compound  space group  theory  result
BaMg2S3  Immm  DFT (PBEsol)  cell length a 4.039 angstrom; lattice parameter b 5.164 angstrom; c-axis length 12.95 angstrom; mass per unit volume 3.468 g cm⁻³; mean distance to the closest neighbouring atom 2.605 angstrom
BaAuAl6  #123  r2SCAN meta-GGA  cell length a 4.459 angstrom; c-axis length 8.516 angstrom; mass per unit volume 4.866 g cm⁻³; mean distance to the closest neighbouring atom 2.745 angstrom